Simulation summary

Calculations on Co3Cu3Ni2 (P2/m) with r2SCAN meta-GGA (remark: doubtful: it includes the strain energy of another functional's geometry) yield a formation energy referenced to the P2/m phases of Co₃Ni₅ and Co₃Cu₅ of 27.66 meV/atom.